With r²SCAN, we obtain for Ti5Pd (space group P4/mmm) (uniaxially strained by -0.8% along [001]) a lattice parameter a of 2.928 Å, a cell parameter along the c axis of 11.68 Å, a theoretical density of 5.731 g/cm³, a nearest-neighbor distance averaged over all atoms of 2.817 Å, a shortest bond length from Pd to its first coordination sphere of 2.768 Å and a longest Pd–X distance (X = first-shell neighbor) of 2.928 Å.